Calculated properties

We ran MACE-MPA-0 (machine-learned potential) on Sr2ScSbO6 (I4/m, No. 87) and found that its cell volume per atom is 13.4 Å³/atom.